DFT results

Compound; Space group; Theory; Formation energy [eV/atom]
C4H4Mo2N2O6; Pbca; r2SCAN+rVV10; -0.92